Computed values

ordered InP0.5As0.5 (space group No. 8) | HSE06 | calculated lowest direct bandgap 0.601 eV
BaHf2O6Sr (space group No. 38) | r2SCAN | ΔH_f -3.64 eV per atom